First-principles data

rhombohedral Cr3Co3Se8 [R-3m, rhombohedral]
functional: r2SCAN
bipolar splitting: 0.13 eV

tetragonal In4Pt3Cs [P4/mmm, tetragonal], nonmagnetic calculation
functional: r2SCAN
shear modulus of elasticity: 15 GPa
Young's modulus of elasticity: 35 GPa

orthorhombic CuLi2F4 [Cmce, orthorhombic]
functional: r2SCAN
formation energy per atom: -2.6 eV per atom

tetragonal ordered ThAuIn0.5Al0.5 [P-4m2, tetragonal]
functional: r2SCAN
density ρ: 10.42 g/cm^3
cohesion energy: 4.79 eV per atom